Simulation summary

With r²SCAN, we obtain for triclinic Ti2TaMoC3 (P1) a density of 8.239 g/cm³ and a mean distance to the nearest neighbour of 2.109 Å.
Calculations on WAu3 (Pmmn) with r²SCAN yield a density of 19.04 g/cm³, a mean distance to the nearest neighbour of 2.769 Å, a lattice constant a of 4.661 Å, a lattice constant b of 6.003 Å, a lattice constant c of 4.829 Å and a mean distance from the Au site to its 12 nearest neighbours of 2.886 Å.
With r²SCAN+rVV10, we obtain for orthorhombic BSe (boron monoselenide) (Fmm2) a density of 4.518 g/cm³, a mean distance to the nearest neighbour of 1.900 Å, a lattice constant a of 3.241 Å, a lattice constant b of 14.53 Å, a lattice constant c of 5.605 Å and a shortest distance from B to another atom of 1.710 Å.
With r²SCAN, we obtain for chalcopyrite beryllium silicon nitride a density of 3.242 g/cm³, a mean distance to the nearest neighbour of 1.749 Å, a lattice constant a of 4.054 Å, a lattice constant c of 8.120 Å and a shortest distance from Be to another atom of 1.771 Å. Experimentally, BeSiN2 (wurtzite, P63mc) has a density of 3.24 g/cm³ (calculated from lattice parameters, X-ray).
With r²SCAN+D3(BJ), we obtain for trigonal ZrPt2S2Se4 (P3m1) a density of 7.288 g/cm³, a mean distance to the nearest neighbour of 2.518 Å, a lattice constant a of 3.688 Å, a lattice constant c of 16.66 Å and a mean distance from the Zr site to its 6 nearest neighbours of 2.619 Å.
With PBEsol, we obtain for rhombohedral MnAg4Sn (R3m) a density of 9.057 g/cm³, a mean distance to the nearest neighbour of 2.844 Å, a lattice constant a of 5.386 Å, a lattice constant c of 13.25 Å and a mean distance from the Ag site to its 6 nearest neighbours of 2.697 Å.
Calculations on rhombohedral Sn2Hg2S3Te (R3m) with r²SCAN yield a density of 5.505 g/cm³, a mean distance to the nearest neighbour of 2.662 Å, a lattice constant a of 4.191 Å, a lattice constant c of 51.30 Å and a mean distance from the Sn site to its first shell of neighbours of 2.931 Å.
Calculations on CsRbO2 (C2221) (C2 order with 75% unlike pairs) with HSE06 yield a density of 4.230 g/cm³ and a mean distance to the nearest neighbour of 2.186 Å.